DFT results

[HSE06 hybrid DFT] ordered Cd0.25Hg0.25Zn0.5Te (Cm, no. 8), uniaxial strain ε = +2% along [100]: computed minimum direct energy gap = 1.161 eV, E_strain = 2.446 meV atom⁻¹, uniaxial tensile stress (negative in compression) = 1.227 GPa
[HSE06 hybrid DFT] ordered Sn0.3Ge0.1Si0.6 (R3m, no. 160), sheared by +3.38% between the [0001] and [11-20] axes: computed minimum direct energy gap = 0.407 eV
[HSE06 hybrid DFT] Mg3Ga2O6 (R3m, no. 160): computed minimum direct energy gap = 4.399 eV
[evGW0@r2SCAN] ordered BCl1.5I1.5 (Pm, no. 6), 3 GPa: computed minimum direct energy gap = 5.060 eV
[DD-RSH-CAM] Tl2Ga3P3S3 (Pm, no. 6), fixed Tl2In3P3S3 cell: computed minimum direct energy gap = 1.077 eV
[HSE06 hybrid DFT] Al2SSe2 (Cm, no. 8), fixed Ga2SSe2 cell: computed minimum direct energy gap = 2.298 eV
[DFT (PBEsol)] Al2STe2 (Imm2, no. 44): computed minimum direct energy gap = 2.187 eV
[HSE06 hybrid DFT] ordered Rb2S0.5Se0.5 (R-3m, no. 166), fixed K4SSe cell: computed minimum direct energy gap = 3.460 eV